Simulation summary

According to DFT (PBE), ordered Sn$_{0.1}$Si$_{0.4}$Ge$_{0.5}$ (#119) (remark: doubtful: it includes the strain energy of another functional's geometry) has an E$_{form}$ of 0.1 eV atom⁻¹.
At the DFT (LDA) level, Zn$_{4}$CdS$_{3}$Se$_{2}$ (#160) shows a computed VBM–CBM gap of 1.4 eV.
In experiments on unstrained AgF (Fm-3m), the density is 7.076 g/cm³ (293 K). At the DFT (PBEsol) level, CsCl-type silver fluoride (biaxially strained by -1% in the (001) plane) shows a mass density of 8.241 g/cm³, an avg. NN distance r$_{NN}$ of 2.551 Å, a distance from fluorine to the closest atom in its first coordination shell of 2.551 Å, a maximum distance from F to its first-shell neighbors of 2.551 Å and a (001) out-of-plane strain of 1.306 %.
At the DFT (r2SCAN) level, Sn$_{2}$GaHgO$_{6}$ (#146) (remark: doubtful: it includes the strain energy of another functional's geometry) shows an E$_{form}$ of -1.5 eV atom⁻¹.